Computed values

B₂AsP [#122]
functional: an optimally tuned hybrid (PBE-based)
short-range HFX fraction αSR (tuned): 23.6 %
spread of the WF selected for tuning: 3.05 Å²

Sn₂ZnHgSb₄ [#82]
functional: r²SCAN+rVV10
elongation ratio of the Wulff shape: 1.14
Wulff shape flatness: 1
percentage of total facet area from the dominant form in the equilibrium morphology: 24 %
average surface energy γ_avg of the Wulff particle: 0.57 J m-2
formation energy at a particle size of 5 nm: 0.124 eV per atom
Wadell sphericity of the Wulff polyhedron: 0.97